First-principles data

wurtzite ZnO (P63mc), La on Zn's site, charge +1, no free-carrier scattering, 1e20 defects/cm³
functional: HSE06 (partly with r2SCAN force constants) + T-matrix and Boltzmann transport
remark: the same calculation in r2SCAN missed its lab check on dopants that give free carriers; the longest shear waves are probably too slow
mean phonon-defect scattering rate from the mass change alone (0.5 THz): 0.014 ns⁻¹
mean phonon-defect scattering rate from the mass change alone (1 THz): 0.25 ns⁻¹

zinc-blende indium monophosphide, zirconium incorporated on the indium sublattice (Zr_{In}), charge +1, no free-carrier scattering, 1e20 defects/cm³
functional: HSE06 (partly with r2SCAN force constants) + T-matrix and Boltzmann transport
remark: the same calculation in r2SCAN missed its lab check on dopants that give free carriers
mean phonon-defect scattering rate from the mass change alone (0.5 THz): 0.0019 ns⁻¹
mean phonon-defect scattering rate from the mass change alone (1 THz): 0.041 ns⁻¹
mean phonon-defect scattering rate from the mass change alone (1.5 THz): 0.36 ns⁻¹
mean phonon-defect scattering rate from the mass change alone (2 THz): 2.9 ns⁻¹
mean phonon-defect scattering rate from the mass change alone (3 THz): 9.9 ns⁻¹

ZnInGaO₄ (IGZO) (R3m), antimony incorporated on the zinc sublattice (Sb_{Zn}), ordered model, charge +1, no free-carrier scattering, 1e20 defects/cm³
functional: r2SCAN + T-matrix and Boltzmann transport
remark: this method missed its lab check on dopants that give free carriers; the real, disordered material conducts heat much less well
mean phonon-defect scattering rate from the mass change alone (0.5 THz): 0.0040 ns⁻¹
mean phonon-defect scattering rate from the mass change alone (1 THz): 0.075 ns⁻¹
mean phonon-defect scattering rate from the mass change alone (1.5 THz): 0.52 ns⁻¹
mean phonon-defect scattering rate from the mass change alone (2 THz): 3.3 ns⁻¹
mean phonon-defect scattering rate from the mass change alone (3 THz): 30 ns⁻¹
mean phonon-defect scattering rate from the mass change alone (4 THz): 37 ns⁻¹

4H-carborundum, sodium incorporated on the silicon sublattice (Na_{Si}), 4H polytype, quasi-cubic (k) Si site, neutral, 3 unpaired electrons, 1e20 defects/cm³
functional: r2SCAN + T-matrix and Boltzmann transport
remark: this method missed its lab check; leaves out scattering by the defect's spin or reorientation; the change in the bonds probably reaches beyond the atoms calculated
mean phonon-defect scattering rate from the mass change alone (2 THz): 0.0023 ns⁻¹
mean phonon-defect scattering rate from the mass change alone (3 THz): 0.012 ns⁻¹
mean phonon-defect scattering rate from the mass change alone (4 THz): 0.040 ns⁻¹
mean phonon-defect scattering rate from the mass change alone (6 THz): 0.23 ns⁻¹
mean phonon-defect scattering rate from the mass change alone (8 THz): 1.3 ns⁻¹
mean phonon-defect scattering rate from the mass change alone (12 THz): 7.7 ns⁻¹

alpha-aluminium oxide, gallium incorporated on the aluminum sublattice (Ga_{Al}), neutral, 1e20 defects/cm³
functional: r2SCAN + T-matrix and Boltzmann transport
remark: this method missed its lab check
mean phonon-defect scattering rate from the mass change alone (2 THz): 0.20 ns⁻¹
mean phonon-defect scattering rate from the mass change alone (3 THz): 1.4 ns⁻¹
mean phonon-defect scattering rate from the mass change alone (4 THz): 6.7 ns⁻¹
mean phonon-defect scattering rate from the mass change alone (6 THz): 120 ns⁻¹
mean phonon-defect scattering rate from the mass change alone (8 THz): 87 ns⁻¹
mean phonon-defect scattering rate from the mass change alone (12 THz): 39 ns⁻¹

wurtzite aluminium nitride, phosphorus incorporated on the nitrogen sublattice (P_{N}), charge +1, 1 unpaired electron, no free-carrier scattering, 1e20 defects/cm³
functional: HSE06 (partly with r2SCAN force constants) + T-matrix and Boltzmann transport
remark: the same calculation in r2SCAN missed its lab check on dopants that give free carriers; leaves out scattering by the defect's spin or reorientation
mean phonon-defect scattering rate from the mass change alone (2 THz): 0.047 ns⁻¹
mean phonon-defect scattering rate from the mass change alone (3 THz): 0.25 ns⁻¹
mean phonon-defect scattering rate from the mass change alone (4 THz): 0.90 ns⁻¹
mean phonon-defect scattering rate from the mass change alone (6 THz): 7.1 ns⁻¹
mean phonon-defect scattering rate from the mass change alone (8 THz): 20 ns⁻¹
mean phonon-defect scattering rate from the mass change alone (12 THz): 12 ns⁻¹

beta-gallia, phosphorus incorporated on the oxygen sublattice (P_{O}), threefold (two tetrahedral Ga neighbors) O site, charge +1, P relaxed off the site, no free-carrier scattering, 1e20 defects/cm³
functional: r2SCAN + T-matrix and Boltzmann transport
remark: this method missed its lab check on dopants that give free carriers; the longest shear waves are probably too slow
mean phonon-defect scattering rate from the mass change alone (1 THz): 0.0035 ns⁻¹

zinc-blende boron nitride, phosphorus incorporated on the boron sublattice (P_{B}), charge +1, 1 unpaired electron, no free-carrier scattering, 1e20 defects/cm³
functional: PBEsol (partly with r2SCAN force constants) + T-matrix and Boltzmann transport
remark: the same calculation in r2SCAN missed its lab check on dopants that give free carriers; leaves out scattering by the defect's spin or reorientation
mean phonon-defect scattering rate from the mass change alone (3 THz): 0.065 ns⁻¹
mean phonon-defect scattering rate from the mass change alone (4 THz): 0.23 ns⁻¹
mean phonon-defect scattering rate from the mass change alone (6 THz): 1.5 ns⁻¹
mean phonon-defect scattering rate from the mass change alone (8 THz): 7.4 ns⁻¹
mean phonon-defect scattering rate from the mass change alone (12 THz): 120 ns⁻¹
mean phonon-defect scattering rate from the mass change alone (16 THz): 79 ns⁻¹